Calculations on ZnGaAsS (space group R3m) with PBEsol (remark: without LO-TO splitting) yield a top optical phonon of 306 cm-1. With MS-B86bl, we obtain for CuZrP2 (copper zirconium phosphide) (space group P4/nmm) an energy of formation of -0.78 eV/atom. Calculations on intermetallic RuCuAl (space group P-3m1) with PBEsol yield a density of states within about 0.2 eV of the Fermi level of 0.594 states/eV per atom, a shear modulus (Hill average) of 81.45 GPa, a Young's modulus (Hill average) of 214.6 GPa, an elastic constant C11 of 338.1 GPa, an elastic constant C12 of 136.0 GPa and an elastic constant C13 of 105.4 GPa. With SevenNet-l3i5+D3(BJ) (machine-learned potential), we obtain for Sn3S2Se4 (space group P3m1) (+1% uniaxial strain along [0001], other dimensions held) an energy relative to the unstrained cell of 0.186 meV/atom and a uniaxial stress, positive in tension of 0.232 GPa.